When Au2BiSn (#160) is calculated with r2SCAN+rVV10, the electron occupation of the 6s subshell per bismuth atom is 1.9, the barycentre of the filled part of the Bi 6s band referenced to the Fermi energy is -10.97 eV, the electron occupation of the 6p subshell per bismuth atom is 3.2 and the barycentre of the filled part of the Bi 6p band referenced to the Fermi energy is -3.25 eV.
When CuSb2S4 (Fd-3m) is calculated with r²SCAN, the electron occupation of the 3d subshell per copper atom is 9.6, the barycentre of the filled part of the Cu 3d band referenced to the Fermi energy is -2.38 eV, the electron occupation of the 5s subshell per antimony atom is 1.9, the barycentre of the filled part of the Sb 5s band referenced to the Fermi energy is -8.54 eV, the electron occupation of the 5p subshell per antimony atom is 2.3 and the electron occupation of the 3p subshell per sulfur atom is 4.6.
When Ca9Bi3N2 (P-3m1) is calculated with r2SCAN+rVV10, the electron occupation of the 6s subshell per bismuth atom is 1.8, the barycentre of the filled part of the Bi 6s band referenced to the Fermi energy is -11.88 eV, the electron occupation of the 6p subshell per bismuth atom is 4.9, the barycentre of the filled part of the Bi 6p band referenced to the Fermi energy is -3.41 eV, the electron occupation of the 2p subshell per nitrogen atom is 4.9 and the barycentre of the filled part of the N 2p band referenced to the Fermi energy is -3.54 eV.
We ran r²SCAN on IrRhV2 (#123) and found that its electron occupation of the 3d subshell per vanadium atom is 3.8, its barycentre of the filled part of the V 3d band referenced to the Fermi energy is -2.07 eV, its electron occupation of the 4d subshell per rhodium atom is 8.2, its barycentre of the filled part of the Rh 4d band referenced to the Fermi energy is -3.27 eV, its electron occupation of the 5d subshell per iridium atom is 7.9 and its barycentre of the filled part of the Ir 5d band referenced to the Fermi energy is -3.52 eV.